DFT results

We ran r²SCAN on ZrMoNiSi3 in No. 38 and found that its density of states within about 0.2 eV of the Fermi level is 0.438 states/eV per atom. When In5GaP5As in No. 156 is calculated with MACE-MPA-0 (machine-learned potential), the formation energy is -0.24 eV/atom. When BaSrMg4 in No. 216 is calculated with GGA-PBEsol, the bulk modulus is 25 GPa. We ran HSE06+D3(BJ) on W4S3Se5 in No. 156 (+2.4% biaxial strain parallel to (0001), zero out-of-plane strain) and found that its calculated smallest direct gap is 0.798 eV.